formula	symmetry	theory	result
VFeCo4Ga2	P4/mmm	r2SCAN meta-GGA	formation enthalpy -0.3 eV atom⁻¹
Sc4C3	I-43d	Slack's formula on r²SCAN+rVV10's elastic constants	κ_lat at 300 K from Slack's equation 13.7 W/m·K